With r2SCAN meta-GGA, we obtain for germanium on the antimony sublattice at the Sb-core 90° Shockley partial dislocation in GaSb (gallium antimonide) in F-43m (Burgers vector 1/6⟨112⟩, line along ⟨110⟩, glide plane (111), core structure: glide set, with the double-period reconstruction, one defect per 17.3 Å of line) (remark: this method missed its lab check in Si; includes the potential of a charged line, which depends on the cell) a binding energy to the dislocation (positive if they attract, Fermi level 0.07 eV above the valence band) of 0.41 eV and a binding energy to the dislocation (positive if they attract, Fermi level 0.35 eV above the valence band) of 0.41 eV.
Calculations on Mo(PhEt)2 adsorbed on Mo(321) precovered with 7.8 O per nm² (1.67 nm² cell, PhEt: ethylbenzene) with rev-vdW-DF2 (remark: a pose with a barely broken bond is lower; an adsorbate's ring lies on the surface, and has nearly left its metal; an adsorbed state may be short-lived) yield a net Bader charge on the adsorbate of -0.63 e, a work function change on adsorption of -0.83 eV and a highest harmonic wavenumber of the adsorbate of 3107 cm-1.
With RPBE//rev-vdW-DF2, we obtain for Cl transfer to the surface, SiCl2OC(CH3)(CHC(CH3)(O))* → SiClOC(CH3)(CHC(CH3)(O))* + Cl*, on Co/Si-terminated CoSi2(110) an activation barrier from the adsorbed reactant of 0.25 eV.
Calculations on a defect pair of interstitial fluorine and an oxygen-for-fluorine substitution in CaF2 (calcium fluoride) in Fm-3m (global-minimum configuration found for each charge state) with r2SCAN meta-GGA (remark: the spin is unsure; not checked against measurements) yield a lowest principal value of the elastic dipole (positive if it expands the crystal) (charge 0) of 3.0 eV, a middle principal value of the elastic dipole (positive if it expands the crystal) (charge 0) of 5.7 eV and a highest principal value of the elastic dipole (positive if it expands the crystal) (charge 0) of 5.7 eV.
Calculations on an O atom (bonded to 1 In, 1 Ga and 1 Zn at 1.81 to 2.13 Å) in amorphous phase of In-Ga-Zn-O with 1:3:6 cation stoichiometry (sample 5, generated by quenching, no defect introduced) with HSE06 on r²SCAN geometries (remark: such values missed their lab check; a learned potential made the glass; the sign means little, as η is near 1) yield a quadrupole coupling C_Q of ¹⁷O of -4.00 MHz.
With r2SCAN meta-GGA, we obtain for an O atom (bonded to 3 Ga and 1 Zn; 3.46 Å from the defect) at an O vacancy (charge 0; the missing O was bonded to 2 Ga and 2 Zn; nearest metals Ga at 1.6 Å, Ga at 1.8 Å, Zn at 2.5 Å, Zn at 2.6 Å and Zn at 2.8 Å) in amorphous Ga-Zn-O with Ga:Zn = 2:1 (remark: such values missed their lab check; a learned potential made the glass) a quadrupole coupling C_Q of ¹⁷O of -1.04 MHz and a field-gradient asymmetry η of 0.83.
With r²SCAN-D4//ωB97X-D3(BJ), we obtain for the gas-phase dissociative electron attachment e⁻ + IrCp(vtms)(CO) → Ir(vtms)(CO) + Cp⁻ (vtms: vinyltrimethylsilane) (remark: not checked against measurements) a thermochemical threshold energy at 0 K of 2.23 eV.
Calculations on the reaction Ti* + 4 F* + 4 SiI4(g) → Ti vacancy + TiI4(g) + 4 SiFI3(g) at a top Ti atom (originally bonded to 4 O and 2 F) on fluorinated anatase TiO2(101), with 10.3 F per nm² (1.16 nm² supercell) with rev-vdW-DF2//r²SCAN+rVV10 (remark: r2SCAN+rVV10 missed its lab check on which materials etch) yield an overall reaction energy per atom removed of 2.07 eV.
Calculations on the band of the symmetric Si-C stretch of CH3 bonded to Si (mixed with the symmetric Si-N stretch of NH bonded to two Si; 2 modes per cell) at the reacting site after the step N-H* + SiMe3(NMe2) → N-SiMe2(NMe2)* + CH4 on β-Si3N4(0001) with surface densities of 6.0 nm⁻² for NH2 and 6.0 nm⁻² for NH (1.5 nm² surface cell) with rev-vdW-DF2 (remark: such values missed their lab check in r2SCAN+rVV10; the product may have lower forms) yield a harmonic wavenumber (intensity-weighted mean) of 673 cm-1.
With LAK on r²SCAN geometries, we obtain for an O atom (bonded to 2 In and 1 Ga; 3.16 Å from the defect) at interstitial H (charge -1; as a hydroxyl; nearest metals Ga at 2.4 Å, In at 2.7 Å, In at 2.8 Å, Ga at 2.8 Å and In at 3.0 Å) in amorphous In-Ga oxide (In:Ga = 2:1) (remark: such values missed their lab check; a learned potential made the glass; it may ionize in a larger cell; metals trap two of the electrons, and in HSE06 such forms are almost never as stable as charge +1) a quadrupole coupling C_Q of ¹⁷O of 3.20 MHz.
With rev-vdW-DF2, we obtain for H substituting for one N atom in the first atomic plane of the N-terminated (10-11) surface of TaN in the ε phase (H against the vacancy wall, formation of the vacancy counted) a height of H above the clean surface's top atoms of 0.26 Å, a displacement of H from the lattice site of 1.70 Å, a distance from H to the nearest Ta of 1.96 Å, a Bader charge of H of -0.56 e and a largest displacement of a host atom of 0.16 Å.
Calculations on the reaction Al(acac)Cl2* → AlCl2* + acac* on Al/Cu-terminated θ-CuAl2(101) (acac: acetylacetonate) with harmonic transition-state theory on rev-vdW-DF2 (remark: this method missed its lab check on barriers; DFT didn't follow the whole path) yield a log10 of the forward rate constant in s⁻¹ (200 °C) of 10.6, a log10 of the forward rate constant in s⁻¹ (300 °C) of 11.4, a log10 of the forward rate constant in s⁻¹ (400 °C) of 11.9, a log10 of the backward rate constant in s⁻¹ (300 °C, per site at unit coverages) of 12.1 and a log10 of the reaction probability per collision from the gas (300 °C) of 0.0.
Calculations on CH3CH(CH3)OH on Pt(111) with rev-vdW-DF2 (remark: this method missed its lab check on binding energies) yield a harmonic free energy of adsorption at 10 Pa (200 °C) of 0.48 eV, a harmonic free energy of adsorption at 10 Pa (300 °C) of 0.72 eV and a harmonic free energy of adsorption at 10 Pa (400 °C) of 0.96 eV.
Calculations on bond cleavage in SiHCl3* giving SiHCl2* + Cl* on Si-terminated C54-TiSi2(111) after preadsorption of 17.6 Ti atoms nm⁻² (supercell area of 1.36 nm²) with RPBE//rev-vdW-DF2 (remark: the program warned about an electronic state; the path may rise further; only an estimate, as no saddle converged; a reactant or product has no intact minimum; further bonds break past the saddle) yield an energy of the transition state relative to the gas-phase reactant of 0.23 eV.
Calculations on Cl adatom on PF3-precovered (4.0 per nm²), Si-terminated tetragonal MoSi2(112) (supercell area of 1.24 nm²) with rev-vdW-DF2 (remark: this method missed its lab check on clean surfaces; the surface itself rearranges; the layer rearranges into a lower form than its reference; an adsorbed state may be short-lived; the layer has a lower arrangement that the search missed; the search may have missed a lower arrangement of the layer) yield an adsorption energy (negative if bound) of -3.94 eV.
With rev-vdW-DF2, we obtain for outward diffusion of F at the Si-terminated ZrSi2(021) surface (axes c < a < b, the most weakly bound atom of an adsorbed layer of 4.9 F atoms/nm² (3 per cell), with the others left on the surface, from its most stable site up to 2.58 Å deep to that on the surface) (remark: not checked against measurements; metastable, as a structure with another adatom moved lies lower; the saddle leads to a state with another adatom moved; not the effective barrier, as the route passes a lower minimum that would trap the atom) an energy of the saddle point relative to the starting site (without zero-point energy) of 0.77 eV.